Computed values

crystal, symmetry, system, theory, remark, defect formation enthalpy ΔHf [eV]
La2Zn4InGa3, P-4m2, "neutral interstitial N atom, 30-site supercell, all Δμ = 0 relative to the elemental phases", BEEF-vdW, doubtful: it includes the strain energy of another functional's geometry, 0.6
PbSn3S4, Pm, "neutral Sn-site vacancy (site 1 of 3), 32-site supercell, all Δμ = 0 relative to the elemental phases", PET-OMAD-S (machine-learned potential), doubtful: it includes the strain energy of another functional's geometry, 1.7
Mg2Cd2Se3Te, Cm, "neutral Cd-on-Mg antisite (site 1 of 2), 32-atom cell, from the pure elements", PBEsol, -, 1.2
MnGa2S2Se2, P1, "neutral Se-on-S antisite (site 1 of 2), 35-site supercell, all Δμ = 0 relative to the elemental phases", PET-OMat-S (machine-learned potential), -, 0.2
ordered ZnSe0.5Te0.5, P3m1, "neutral Zn-site vacancy (site 6 of 8), 48-site supercell, all Δμ = 0 relative to the elemental phases", LDA, doubtful: it includes the strain energy of another functional's geometry, 2.1
V2S, P4/nmm, "neutral S-on-vanadium antisite (14-fold site), 24-atom cell, V-rich growth conditions", r²SCAN+D3(BJ), -, 2.9
RhNiAl2, P4/mmm, "neutral Rh-on-Al antisite (site 1 of 2), 24-site supercell, all Δμ = 0 relative to the elemental phases", r²SCAN+rVV10, -, 1.9
Zr6AuSn, Pm-3, "neutral Sn-on-Zr antisite, 32-site supercell, all Δμ = 0 relative to the elemental phases", HSE06, doubtful: it includes the strain energy of another functional's geometry, 0.2